DFT results

formula  space group  functional  result
zinc-blende NiN  -  PBEsol+DMFT  largest lasting moment of a d shell in the paramagnet 0.144 μB; largest instantaneous moment of a d shell 1.277 μB; mass enhancement of the quasiparticles 1.287
NaLi3Be2TeS3  Cm  r2SCAN+rVV10  formation energy -1.19 eV per atom